[r²SCAN+U fit to orders] manganese sesquioxide in Cc, transition: Curie: MFA Curie temperature from a fit to different magnetic orderings = 240 K, paramagnetic Curie temperature θp by total-energy mapping of magnetic orders = 240 K, magnon bandwidth from energy mapping = 66 meV, spin-wave stiffness D from energy mapping = 55 meV Å²; vs measured: Mn2O3 (γ, I41/amd): Curie-Weiss temperature = -150 K (approximate)
[r²SCAN+rVV10] NaCaBr3 in R-3: crystallographic density Dx = 3.30 g/cc, energy relative to the most stable decomposition products = 6 meV per atom, cohesion energy = 3.65 eV atom⁻¹
[GGA-PBE] KMnBr2Cl2 in R-3: site magnetic moment (max.) = 3.50 μ_B, μ_0M_s = 0.25 T, energy advantage of parallel spin alignment over the best alternative arrangement = 13 meV per magnetic atom
[r²SCAN] CuNpO4 in P21/c: modulus of rigidity = 47 GPa, Young's modulus = 125 GPa
[a study of an altermagnet's splitting in HSE06 (with r²SCAN+U's k-mesh correction)] dicalcium ferrite in Pmc21 (remark: from a coarse k-mesh): mean altermagnetic spin-splitting energy calculated with the HSE06 hybrid functional = 0.016 eV
[r²SCAN+rVV10] SnBrCl in R-3: calculated energy band gap = 3.4 eV
[r²SCAN+rVV10] BaMnSn in P4/nmm: site magnetic moment (max.) = 4.28 μ_B, μ_0M_s = 0.00 T, abs((N_↑ − N_↓)/(N_↑ + N_↓)) at EF = 0.0 %, energy advantage of parallel spin alignment over the best alternative arrangement = -150 meV per magnetic atom
[r²SCAN] ThPtPb in F-43m: volume = 27 Å3/atom
[r²SCAN+U] K4Ni3O7 in C2: crystallographic density Dx = 3.21 g/cc
[r²SCAN+rVV10] KNiBrCl2 in P4/mmm: magnetic moment per atom = 0.0 Bohr magnetons per atom
[r²SCAN] Rb2LiLuSb2 in Ibam: formation energy from the elements = -0.9 eV atom⁻¹
[G0W0 from r²SCAN] β-magnesium arsenide, start: r²SCAN: smallest direct energy gap from single-shot GW with r²SCAN orbitals and eigenvalues = 2.16 eV, r2SCAN-based G0W0 direct–fundamental gap difference = 0.19 eV; vs measured: Mg3As2 (cubic, Ia-3): band gap = 2.6 eV
[r²SCAN] LuMn5Bi6 in R3m: crystallographic density Dx = 9.22 g/cc, energy relative to the most stable decomposition products = 49 meV per atom, cohesion energy = 2.99 eV atom⁻¹, D(EF) = 0.35 per eV per atom
[HSE] RbNaCdO2 in Pnma: magnetic moment per atom = 0.0 Bohr magnetons per atom
[r²SCAN+rVV10] NiC4N3 in C2/m, without spin polarization: formation energy from the elements = 0.5 eV atom⁻¹
[r²SCAN] La9Ni2Sb3As6 in P-3m1: bulk elastic modulus = 73 GPa
[r²SCAN] TiRhP in Pnma, without spin polarization: modulus of rigidity = 110 GPa, Young's modulus = 283 GPa
[GGA-PBE] Li2MgSiS4 in Pmn21: volume = 21 Å3/atom
[r²SCAN] W3ReB2 in Fmm2, no spin: formation energy from the elements = -0.3 eV atom⁻¹
[HSE] LuAgSe2 in I41md: calculated minimum direct band gap = 2.74 eV
[r²SCAN+U] Li3NiCr2O6 in P-1: crystallographic density Dx = 4.49 g/cc, energy relative to the most stable decomposition products = 20 meV per atom
[r²SCAN] Ni5Al3 in R-3m: bulk elastic modulus = 188 GPa
[r²SCAN] KTO in Fd-3m: magnetic moment per atom = 0.0 Bohr magnetons per atom
[r²SCAN] MnCo3N in Pm-3m: volume = 11 Å3/atom
[r²SCAN] MnPd3Te4 in P-3m1: formation energy from the elements = -0.4 eV atom⁻¹
[r²SCAN] Co4Be3Si in Im-3m: volume = 9 Å3/atom
[r²SCAN] monoclinic yttrium oxytungstate: magnetic moment per atom = 0.0 Bohr magnetons per atom
[r²SCAN+U+rVV10] CoIBr in Cc: maximum altermagnetic splitting ΔE_max = 0.25 eV, average altermagnetic spin splitting = 0.063 eV, energy of the lowest non-altermagnetic order relative to the lowest altermagnetic order = 6.5 meV per magnetic atom
[r²SCAN] lead(II) selenide in Cmcm: ion-clamped dielectric constant (r²SCAN) = 15.17; vs measured: PbSe (Fm-3m): electronic permittivity = 22.9 (298 K)
[r²SCAN] ZrPdGe in P-62m: formation energy from the elements = -0.9 eV atom⁻¹
[GGA-PBE] Cs2Au2Hg in I4/mmm: calculated minimum direct band gap = 1.01 eV
[r²SCAN+U fit to orders, Monte Carlo] KMn3O4 in I-4, transition: Curie: Curie point from a fit to magnetic orderings = 142 K